First-principles data

According to PBEsol on HSE06 geometries, the As_N–F_N center in GaN (charge +1, spin 1/2, about C1 symmetry, nucleus: N with 4 Ga at 1.92 to 1.96 Å, 3.37 Å from the atom with the most spin, mean of 2 alike) (remark: this charge is never the stable one; the sign means little, as η is near 1) has a quadrupole coupling eQVzz/h of ¹⁴N of -0.31 MHz.